Crystal	Symmetry	Method	Result
LaAs2P3	#11	r²SCAN	rms displacement along one axis at 298 K (La) 0.106 Å; rms displacement along one axis at 298 K (As) 0.116 Å; rms displacement along one axis at 298 K (P) 0.096 Å
tantalum oxide (Ta12O29)	#12	r²SCAN	rms displacement along one axis at 298 K (Ta) 0.059 Å; rms displacement along one axis at 298 K (O) 0.087 Å
cesium vanadium fluoride (Cs2VF6)	#71	r²SCAN+U	rms displacement along one axis at 298 K (Cs) 0.177 Å; rms displacement along one axis at 298 K (V) 0.160 Å; rms displacement along one axis at 298 K (F) 0.195 Å
sodium palladium oxide (Na2PdO3)	#12	r²SCAN	rms displacement along one axis at 298 K (Na) 0.094 Å; rms displacement along one axis at 298 K (Pd) 0.056 Å; rms displacement along one axis at 298 K (O) 0.074 Å
SrP8N14	#63	r²SCAN	rms displacement along one axis at 298 K (Sr) 0.090 Å; rms displacement along one axis at 298 K (P) 0.055 Å; rms displacement along one axis at 298 K (N) 0.072 Å
strontium yttrium osmium oxide (Sr2YOsO6)	#14	r²SCAN	rms displacement along one axis at 298 K (Sr) 0.088 Å; rms displacement along one axis at 298 K (Y) 0.061 Å; rms displacement along one axis at 298 K (Os) 0.051 Å; rms displacement along one axis at 298 K (O) 0.089 Å
CsNaHfO3	Cmcm	r²SCAN	rms displacement along one axis at 298 K (Cs) 0.121 Å; rms displacement along one axis at 298 K (Na) 0.114 Å; rms displacement along one axis at 298 K (Hf) 0.080 Å; rms displacement along one axis at 298 K (O) 0.107 Å
barium iridium tantalum oxide (Ba2IrTaO6)	#225	r²SCAN	rms displacement along one axis at 298 K (Ba) 0.072 Å; rms displacement along one axis at 298 K (Ir) 0.046 Å; rms displacement along one axis at 298 K (Ta) 0.051 Å; rms displacement along one axis at 298 K (O) 0.077 Å
BiCoO5P	#14	r²SCAN+U	rms displacement along one axis at 298 K (Bi) 0.079 Å; rms displacement along one axis at 298 K (Co) 0.080 Å; rms displacement along one axis at 298 K (P) 0.071 Å; rms displacement along one axis at 298 K (O) 0.097 Å
barium platinum phosphide (BaPt2P3)	#14	r²SCAN	rms displacement along one axis at 298 K (Ba) 0.143 Å; rms displacement along one axis at 298 K (Pt) 0.083 Å; rms displacement along one axis at 298 K (P) 0.080 Å
defect chalcopyrite zinc aluminum selenide	-	r²SCAN	rms displacement along one axis at 298 K (Zn) 0.112 Å; rms displacement along one axis at 298 K (Al) 0.097 Å; rms displacement along one axis at 298 K (Se) 0.098 Å
manganese aluminum iridium oxide (MnAlIrO6)	#163	r²SCAN+U	rms displacement along one axis at 298 K (Mn) 0.054 Å; rms displacement along one axis at 298 K (Al) 0.062 Å; rms displacement along one axis at 298 K (Ir) 0.047 Å; rms displacement along one axis at 298 K (O) 0.067 Å